Calculated properties

Boltzmann equation in r2SCAN run on La3GdO in #221 (remark: without scattering by electrons or spins; metallic, and in good metals electrons carry most of the heat; the lattice part leaves out scattering by electrons, so may be too high) finished: electronic contribution to the thermal conductivity (WF law, PBEsol, 300 K) = 16.00 W m-1 K-1, max-to-min anisotropy ratio of the phonon thermal conductivity at 300 K from r²SCAN BTE calculations = 1.00, lattice thermal conductivity along the least conductive direction at 300 K (BTE, r2SCAN) = 7.14 W m-1 K-1, isotropic average of the lattice thermal conductivity at 300 K at the r2SCAN level = 7.1 W m-1 K-1
r2SCAN run on CaGeN in #129 (remark: without scattering by electrons; metallic, and in good metals electrons carry most of the heat; the lattice part leaves out scattering by electrons, so may be too high) finished: electronic thermal conductivity from the Wiedemann–Franz law at 300 K = 34.00 W m-1 K-1, r2SCAN-BTE κ_l ∥ a at 300 K = 5.97 W m-1 K-1, lattice thermal conductivity along the b axis at 300 K (BTE, r2SCAN) = 5.97 W m-1 K-1, κ_ph ∥ c (300 K, BTE, r2SCAN) = 6.73 W m-1 K-1, isotropic average of the lattice thermal conductivity tensor at 300 K without isotopic disorder (phonon Boltzmann equation, r2SCAN meta-GGA) = 6.49 W m-1 K-1, r2SCAN Boltzmann-transport lattice thermal conductivity κ_l along the best-conducting direction at 300 K = 6.73 W m-1 K-1